DFT results

[PET-MAD-S 1.6 (machine-learned potential)] cubic Mo6ZnSi in Pm-3: G_Hill = 118.1 GPa, VRH Young's modulus = 294.6 GPa, elastic stiffness coefficient c11 = 433.4 GPa, elastic stiffness coefficient c12 = 74.86 GPa, elastic stiffness coefficient c44 = 88.73 GPa, Hill-averaged Poisson ratio = 0.247
[GGA-PBEsol] cubic NaH in Fm-3m: G_Hill = 20.31 GPa, VRH Young's modulus = 47.55 GPa, elastic stiffness coefficient c11 = 47.53 GPa, elastic stiffness coefficient c12 = 12.36 GPa, elastic stiffness coefficient c44 = 22.35 GPa, frequency of the highest optical mode at Γ in the computed cell = 836.8 cm-1
[PET-MAD-S 1.6 (machine-learned potential)] orthorhombic ZnTiO3 in Cmc2_1: G_Hill = 73.83 GPa, VRH Young's modulus = 192.8 GPa, ΔE relative to R-3 = 55.32 meV per atom, Hill-averaged Poisson ratio = 0.306, vL (polycrystal) = 7.206 km s⁻¹, S-wave velocity of the polycrystalline material = 3.810 km s⁻¹
[SevenNet-0 (machine-learned potential)] tetragonal Rh3CuAl4 in P4/mmm: G_Hill = 33.46 GPa, VRH Young's modulus = 94.11 GPa, elastic stiffness coefficient c11 = 205.9 GPa, elastic stiffness coefficient c12 = 156.9 GPa, elastic stiffness coefficient c13 = 154.0 GPa, elastic stiffness coefficient c33 = 177.0 GPa
[SevenNet-0 (machine-learned potential)] tetragonal BaBe2PAs in I4mm (remark: doubtful: it relaxed to a cell whose proportions differ from the given one's by over 8%): G_Hill = 30.57 GPa, VRH Young's modulus = 78.74 GPa, elastic stiffness coefficient c11 = 130.2 GPa, elastic stiffness coefficient c12 = 45.58 GPa, elastic stiffness coefficient c13 = 44.02 GPa, elastic stiffness coefficient c33 = 64.67 GPa
[MACE-MPA-0 (machine-learned potential)] rhombohedral BaIn2PbO6 in R-3: G_Hill = 30.50 GPa, VRH Young's modulus = 80.51 GPa, elastic stiffness coefficient c11 = 160.0 GPa, elastic stiffness coefficient c12 = 66.85 GPa, elastic stiffness coefficient c13 = 32.33 GPa, elastic stiffness coefficient c33 = 109.9 GPa
[PET-OMat-S (machine-learned potential)] monoclinic SnHfO3 in P2_1/m: G_Hill = 50.47 GPa, VRH Young's modulus = 124.9 GPa, Hill-averaged Poisson ratio = 0.238, vL (polycrystal) = 4.341 km s⁻¹, S-wave velocity of the polycrystalline material = 2.546 km s⁻¹, Debye temperature from elastic constants = 342.9 K
[PET-OMAD-S (machine-learned potential)] GaBAl4N6 in Cm: G_Hill = 128.9 GPa, VRH Young's modulus = 321.8 GPa, frequency of the highest optical mode at Γ in the computed cell = 793.2 cm-1, ΔH_mix relative to GaAl2N3 (Imm2) and BAl2N3 (Imm2) = 21.70 meV per atom, Hill-averaged Poisson ratio = 0.248, Vickers hardness predicted by an empirical model = 19.47 GPa
[SG4] TlPO4 in I-4: G_Hill = 5.36 GPa, VRH Young's modulus = 14.53 GPa, elastic stiffness coefficient c11 = 28.20 GPa, elastic stiffness coefficient c12 = 10.18 GPa, elastic stiffness coefficient c13 = 15.28 GPa
[PET-OMat-S (machine-learned potential)] V3C in Cmcm: G_Hill = 116.6 GPa, VRH Young's modulus = 302.2 GPa, Hill-averaged Poisson ratio = 0.296, vL (polycrystal) = 8.017 km s⁻¹, S-wave velocity of the polycrystalline material = 4.311 km s⁻¹, Debye temperature from elastic constants = 646.1 K
[PET-MAD-S 1.6 (machine-learned potential)] CdSnAsBi in I212121: G_Hill = 17.13 GPa, VRH Young's modulus = 45.39 GPa, frequency of the highest optical mode at Γ in the computed cell = 200.4 cm-1, Hill-averaged Poisson ratio = 0.325, vL (polycrystal) = 3.182 km s⁻¹, S-wave velocity of the polycrystalline material = 1.621 km s⁻¹
[PET-OMat-S (machine-learned potential)] cubic ScPdCu4 in F-43m: G_Hill = 42.58 GPa, VRH Young's modulus = 114.9 GPa, elastic stiffness coefficient c11 = 181.6 GPa, elastic stiffness coefficient c12 = 100.1 GPa, elastic stiffness coefficient c44 = 43.84 GPa, frequency of the highest optical mode at Γ in the computed cell = 326.8 cm-1
[MACE-MPA-0 (machine-learned potential)] tetragonal TaVRu2 in P4/mmm: G_Hill = 73.58 GPa, VRH Young's modulus = 198.9 GPa, elastic stiffness coefficient c11 = 331.7 GPa, elastic stiffness coefficient c12 = 167.7 GPa, elastic stiffness coefficient c13 = 184.2 GPa, elastic stiffness coefficient c33 = 279.6 GPa
[SevenNet-0 (machine-learned potential)] orthorhombic V6Pd2CuAu in Amm2: G_Hill = 49.40 GPa, VRH Young's modulus = 137.3 GPa, frequency of the highest optical mode at Γ in the computed cell = 333.0 cm-1, ΔH_mix relative to V3PdCu (I4mm) and V3PdAu (I4mm) = 2.322 meV per atom, Hill-averaged Poisson ratio = 0.390, vL (polycrystal) = 5.420 km s⁻¹
[PET-OMat-S (machine-learned potential)] tetragonal AgPt2Zn in I-4m2: G_Hill = 36.68 GPa, VRH Young's modulus = 102.3 GPa, elastic stiffness coefficient c11 = 188.4 GPa, elastic stiffness coefficient c12 = 143.5 GPa, elastic stiffness coefficient c13 = 148.3 GPa, elastic stiffness coefficient c33 = 191.6 GPa
[PET-OMAD-S (machine-learned potential)] cubic Mg3GaN in Pm-3m: G_Hill = 45.49 GPa, VRH Young's modulus = 113.0 GPa, elastic stiffness coefficient c11 = 118.2 GPa, elastic stiffness coefficient c12 = 50.30 GPa, elastic stiffness coefficient c44 = 55.34 GPa, Hill-averaged Poisson ratio = 0.242
[PET-OMAD-S (machine-learned potential)] tetragonal ordered BeSe0.4Te0.6 in I-4m2: G_Hill = 43.04 GPa, VRH Young's modulus = 105.8 GPa, elastic stiffness coefficient c11 = 128.9 GPa, elastic stiffness coefficient c12 = 23.43 GPa, elastic stiffness coefficient c13 = 44.32 GPa, elastic stiffness coefficient c33 = 105.2 GPa
[GGA-PBEsol] tetragonal CuScCl4 in I-4: G_Hill = 4.47 GPa, VRH Young's modulus = 10.66 GPa, elastic stiffness coefficient c11 = 9.40 GPa, elastic stiffness coefficient c12 = 1.01 GPa, elastic stiffness coefficient c13 = 5.59 GPa
[PET-OMat-S (machine-learned potential)] tetragonal ZrNbSi2As2 in P4mm: G_Hill = 82.10 GPa, VRH Young's modulus = 203.3 GPa, elastic stiffness coefficient c11 = 233.9 GPa, elastic stiffness coefficient c12 = 69.50 GPa, elastic stiffness coefficient c13 = 79.09 GPa, elastic stiffness coefficient c33 = 244.1 GPa
[PET-MAD-S 1.6 (machine-learned potential)] monoclinic Hg3Zn2STe4 in Cm: G_Hill = 17.02 GPa, VRH Young's modulus = 45.28 GPa, Hill-averaged Poisson ratio = 0.330, vL (polycrystal) = 3.107 km s⁻¹, S-wave velocity of the polycrystalline material = 1.566 km s⁻¹, Debye temperature from elastic constants = 167.3 K
[SevenNet-l3i5+D3(BJ) (machine-learned potential)] monoclinic SOBr2 in P2_1/m: G_Hill = 5.18 GPa, VRH Young's modulus = 13.56 GPa, Hill-averaged Poisson ratio = 0.308
[MACE-MPA-0 (machine-learned potential)] tetragonal Hf8Rh2AgAu in I4/mmm: G_Hill = 56.46 GPa, VRH Young's modulus = 150.6 GPa, frequency of the highest optical mode at Γ in the computed cell = 163.5 cm-1, ΔH_mix relative to Hf4RhAu (P4/mmm) and Hf4RhAg (P4/mmm) = -4.690 meV per atom, Hill-averaged Poisson ratio = 0.334, vL (polycrystal) = 4.067 km s⁻¹
[r2SCAN meta-GGA] trigonal AgHgBiF6 in P3: G_Hill = 23.81 GPa, VRH Young's modulus = 66.08 GPa, elastic stiffness coefficient c11 = 136.2 GPa, elastic stiffness coefficient c12 = 84.87 GPa, elastic stiffness coefficient c13 = 79.35 GPa
[SevenNet-l3i5 (machine-learned potential)] triclinic La7GaO12 in P1: G_Hill = 35.91 GPa, VRH Young's modulus = 95.14 GPa, frequency of the highest optical mode at Γ in the computed cell = 554.4 cm-1, Hill-averaged Poisson ratio = 0.325, vL (polycrystal) = 4.703 km s⁻¹, S-wave velocity of the polycrystalline material = 2.397 km s⁻¹
[MACE-MPA-0 (machine-learned potential)] orthorhombic Y2GeO5 in Cmc2_1: G_Hill = 43.17 GPa, VRH Young's modulus = 109.2 GPa, Hill-averaged Poisson ratio = 0.264, vL (polycrystal) = 5.276 km s⁻¹, S-wave velocity of the polycrystalline material = 2.987 km s⁻¹, Debye temperature from elastic constants = 408.6 K
[rigid-ion Morse (force field)] Ba2ZrGeO6 in P4/mmm: G_Hill = 107.1 GPa, VRH Young's modulus = 268.5 GPa, elastic stiffness coefficient c11 = 316.9 GPa, elastic stiffness coefficient c12 = 102.1 GPa, elastic stiffness coefficient c13 = 115.6 GPa, elastic stiffness coefficient c33 = 339.6 GPa
[DFT-LDA] rhombohedral PbP2Te4 in R-3m: G_Hill = 35.71 GPa, VRH Young's modulus = 88.11 GPa, elastic stiffness coefficient c11 = 109.4 GPa, elastic stiffness coefficient c12 = 23.06 GPa, elastic stiffness coefficient c13 = 40.61 GPa
[DFT-LDA] orthorhombic Na2LiTlI4 in Cmmm: G_Hill = 10.17 GPa, VRH Young's modulus = 26.49 GPa, frequency of the highest optical mode at Γ in the computed cell = 208.7 cm-1, Hill-averaged Poisson ratio = 0.302, vL (polycrystal) = 2.646 km s⁻¹, S-wave velocity of the polycrystalline material = 1.410 km s⁻¹
[MACE-MPA-0 (machine-learned potential)] hexagonal W2P3 in P-6m2: G_Hill = 80.64 GPa, VRH Young's modulus = 216.1 GPa, elastic stiffness coefficient c11 = 310.2 GPa, elastic stiffness coefficient c12 = 141.8 GPa, elastic stiffness coefficient c13 = 176.2 GPa, elastic stiffness coefficient c33 = 478.2 GPa
[MACE-MPA-0 (machine-learned potential)] tetragonal BeCuAgGeTe4 in I-4: G_Hill = 15.82 GPa, VRH Young's modulus = 42.38 GPa, elastic stiffness coefficient c11 = 56.36 GPa, elastic stiffness coefficient c12 = 36.66 GPa, elastic stiffness coefficient c13 = 36.88 GPa, elastic stiffness coefficient c33 = 63.26 GPa
[PET-OMAD-S (machine-learned potential)] cubic Mo6AlGe in Pm-3: G_Hill = 130.4 GPa, VRH Young's modulus = 329.2 GPa, frequency of the highest optical mode at Γ in the computed cell = 348.0 cm-1, ΔH_mix relative to Mo3Ge (Pm-3n) and Mo3Al (Pm-3n) = -11.76 meV per atom, Hill-averaged Poisson ratio = 0.262, vL (polycrystal) = 6.541 km s⁻¹
[PET-OMat-S (machine-learned potential)] tetragonal ZrCdGa2 in P4/mmm: G_Hill = 44.28 GPa, VRH Young's modulus = 113.9 GPa, elastic stiffness coefficient c11 = 136.9 GPa, elastic stiffness coefficient c12 = 75.12 GPa, elastic stiffness coefficient c13 = 53.11 GPa, elastic stiffness coefficient c33 = 163.9 GPa